DFT results

hexagonal Ti6CoSe2 (space group P-62m); GGA-PBEsol; cell volume per atom 15.0 Å³/atom
tetragonal zinc tin antimonide (ZnSnSb2) (space group I-42d), +0.75% biaxial strain parallel to (110); SevenNet-0+D3(BJ) (machine-learned potential); cell volume per atom 31.4 Å³/atom